First-principles data

- PbSn₄S₅ (lead tin sulfide) (space group I4/mmm), -0.8% equibiaxial strain in (001): PBEsol energy relative to the unstrained structure 1.695 meV atom⁻¹, mean in-plane stress (negative in compression) -1.373 GPa